Computed values

compound, symmetry, system, theory, remark, result
bare Co(0001), -, "surface Co atom (bonded to 9 Co, and to Cl of the adsorbate; 0.1 Å above the adsorbate-free surface's top heavy atom; one of 3 alike) beside reacted HCl (split into Cl (on Co) and H (on Co)), coverage 1.19 per nm²", RPBE ΔSCF on r2SCAN+rVV10 geometries, "its calibration, in a metal, may not carry over; other products may be lower; about the mean of a spin-split line", Co 2p3/2 core-level binding energy relative to EF (calibrated against one experimental peak) 778.10 eV
CH3 adsorbed on Co/Si-terminated CoSi2(110), -, -, rev-vdW-DF2, -, nearest-neighbour C_ads–Si_surf distance 1.92 Å; C–H bond distance in the adsorbate 1.10 Å
"Ge(100)-(2×1), with one H on each dimer atom", -, "reaction Ge-H* + SiMe3(NMe2) → Ge-SiMe3* + HNMe2 (ligand exchange on a hydrogen-ended surface), 1.28 nm² cell", RPBE//r2SCAN+rVV10, not checked against measurements, "surface reaction barrier from the adsorbed reactant, E_act 1.08 eV; saddle-point energy relative to the separated reactants 1.40 eV; activation energy of the reverse reaction starting from the adsorbed products 1.13 eV; Ea,overall incl. desorption (largest energy increase from any state to a later one) 1.40 eV"
RhBe, Pm-3m, r2SCAN structure, LAK, -, "resistivity–mean free path product, constant-λ approximation 5.64 ×10⁻¹⁶ Ω m²"
reaction Ru(CH3NC(CH3)NCH2)(Me-amd)(CO)2* → Ru(Me-amd)(CO)2* + CH3NC(CH3)NCH2* on Ru(10-15), -, "Me-amd: N,N'-dimethylacetamidinate", optB88-vdW//rev-vdW-DF2, the same calculation in rev-vdW-DF2 missed its lab check; further bonds break past the saddle, "forward barrier Ea,fwd, referenced to the adsorbed reactant 0.36 eV"
Pt adatom on bare AlN(10-10), -, -, r2SCAN+rVV10, -, "nearest-neighbour distance to N at the saddle point for the most facile hop 2.19 Å; adatom height at the transition state of the easiest hop, relative to the clean surface's outermost atom 1.62 Å; Bader charge at the transition state for the most favourable hop -0.55 e; unsigned Hirshfeld spin moment of the adatom in the transition state for the easiest hop 0.07 μ_B"
"fluorinated (111) surface of cubic bixbyite In2O3, 3.4 F atoms/nm²", -, "reaction In* + 3 F* + 2 HCOOH(g) → In vacancy + InF(HCOO)2(g) + 2 HF(g) at a top In atom (originally bonded to 3 O and 3 F), 1.78 nm² cell", RPBE//r2SCAN+rVV10, r2SCAN+rVV10 missed its lab check on which materials etch, "overall reaction energy, normalised to the number of atoms removed 3.18 eV"
"HfO2 + 3.12 at.% Pb (cation basis), orthorhombic Pbca, antipolar, with 1.56% of O sites empty to balance the dopant charge", -, "stress-free, one quasi-random Hf31PbO63 cell", r2SCAN+rVV10, -, volume/cation 33.07 Å3
InGaZnO4, P2/m, "Ti_{Ga}, Ga and Zn ordered in rows, charge +1, atom: O with 1 Ti at 1.81 Å and 2 Zn at 2.00 Å, 1.8 Å from the defect", PBEsol ΔSCF on r2SCAN geometries, such values missed their lab check, O 1s core-level shift relative to the same site in the perfect crystal 0.39 eV; O 1s binding energy minus its site-averaged value in the defect-free lattice 0.48 eV
gas-phase dissociation TiMeCl3⁺ → TiCl3⁺ + CH3, -, -, ωB97M-V//ωB97X-D3(BJ), not checked against measurements, E_diss at 0 K 1.32 eV
gaseous MoO2I2, -, name: diiododioxomolybdenum, ωB97M-V//ωB97X-D3(BJ), "not checked against measurements; unsure, as CCSD(T) disagrees; probably a little low, as the bonds to iodine come out too short", vertical detachment energy of the anion 3.39 eV
gas-phase Mo(CO)2⁺ production via e⁻ + Mo(CO)2(PH3) → Mo(CO)2⁺ + PH3 + 2e⁻, -, -, r2SCAN-D4//ωB97X-D3(BJ), not checked against measurements, 0 K thermochemical threshold energy 9.25 eV
"the aqueous conversion of [Ag(C2H3O2)(H2O)2] (distorted T-shaped, singlet, ligand bound by 1 carboxyl O) to [Ag(C2H3O2)(H2O)] (linear, singlet, ligand bound by 1 carboxyl O)", -, "balanced by liquid water; ligand, in any protonation state: acetate", r2SCAN-D4/SMD//B3LYP-D4 with no outer waters, not checked against measurements, standard free energy change ΔG° at 25 °C -6.5 kJ mol⁻¹
vapor-phase elimination of atomic F from ReF3 to give ReF2, -, -, ωB97M-V//ωB97X-D3(BJ), not checked against measurements, bond dissociation energy at 0 K 4.82 eV
polar orthorhombic HfO2 (space group 29) with cation-site Dy at 12.5% and compensating O vacancies on 3.12% of the O sublattice, -, "stress-free, one quasi-random Hf28Dy4O62 cell", LDA, -, "mean strain-clamped static permittivity, electronic plus ionic 22.6; ε11^S (static, a = long axis) 19.8; constant-strain static dielectric constant, b-axis component 23.0; clamped static relative permittivity along the polar axis c 25.1"
"beta-Si3N4 (0001) surface, 6.0 NH2/nm² + 6.0 NH/nm²", -, "reaction N-H* + MoF6 → N-MoF5* + HF (first ligand exchange), 1.50 nm² cell", r2SCAN+rVV10, this method missed its lab check on barriers; a lower path may exist, "surface reaction barrier from the adsorbed reactant, E_act 1.08 eV; saddle-point energy relative to the separated reactants 0.00 eV; Ea,overall incl. desorption (largest energy increase from any state to a later one) 1.08 eV"